Calculated properties

RbRuCl₆ (Cccm, orthorhombic) | r2SCAN+rVV10 | electron effective mass along b: 3.2 m_e | electron effective mass along the c axis: 3.3 m_e | electron effective mass m_e* along the a direction: 36 m_e
Ba₄AsSe₂I (P2/m, monoclinic) | r2SCAN+rVV10 | electron effective mass along b: 0.30 m_e | effective mass of electrons in the [101] direction: 0.31 m_e | effective mass of electrons in the [10−1] direction: 1.8 m_e
CuPdCl4 (P-1) | r2SCAN+rVV10 | electron mass 13° off the [111] direction: 1.6 m_e | electron mass 9° off the [11−1] direction: 9.9 m_e | electron mass in a direction 28° away from the perpendicular to the b–c plane: 49 m_e
CsGeSb (P3m1, trigonal) | r2SCAN+rVV10 | m_e* (∥ ab): 0.31 m_e | electron effective mass along the c axis: 0.44 m_e
Eu₂(SO₄)₃ (R-3c, rhombohedral) | r²SCAN | m_e* (∥ ab): 15 m_e | electron effective mass along the c axis: 21 m_e
KNa₂Tl₃F₆ (C2/m, monoclinic) | r²SCAN | electron effective mass along b: 0.31 m_e | electron mass 24° off the [101] direction: 1.0 m_e | electron mass 18° off the [10−1] direction: 12 m_e
Tl₂Au₄S₃ (Pmmn, orthorhombic) | r²SCAN | electron effective mass m_e* along the a direction: 0.23 m_e | electron effective mass along the c axis: 0.47 m_e | electron effective mass along b: 0.83 m_e
Sr₅Ga₂P₆ (Pbam, orthorhombic) | r2SCAN+rVV10 | electron effective mass along the c axis: 0.18 m_e | electron effective mass along b: 0.84 m_e | electron effective mass m_e* along the a direction: 1.1 m_e
Sr₂CdO₂Cl₂ (C2/m, monoclinic) | r²SCAN | electron effective mass m_e* at 16° from the (001) normal: 0.48 m_e | conduction-band effective mass normal to that direction: 0.46 m_e
MgHg4S5 (P3m1) | r2SCAN+rVV10 | m_e* (∥ ab): 0.054 m_e | electron effective mass along the c axis: 0.13 m_e
Zn3Al2S6 (R3) | r²SCAN | m_e* (∥ ab): 0.25 m_e | electron effective mass along the c axis: 0.26 m_e
Ca₃CdBr₈ (R-3m, rhombohedral) | r2SCAN+rVV10 | m_e* (∥ ab): 0.42 m_e
CaMg5Se6 (C2/m) | r²SCAN | effective mass of electrons in the [10−1] direction: 0.34 m_e | effective mass of electrons in the [101] direction: 0.37 m_e | electron effective mass along b: 0.44 m_e
RbMgP (P4/nmm, tetragonal) | r2SCAN+rVV10 | m_e* (∥ ab): 0.29 m_e | electron effective mass along the c axis: 0.49 m_e
RbAs2Se4 (P-1) | r2SCAN+rVV10 | electron mass 10° off the [1−11] direction: 0.37 m_e | electron mass 15° off the [110] direction: 0.71 m_e | electron mass 20° off the [1−1−1] direction: 2.0 m_e
Na2NdHoO4 (I-4m2) | r²SCAN | m_e* (∥ ab): 0.46 m_e | electron effective mass along the c axis: 0.34 m_e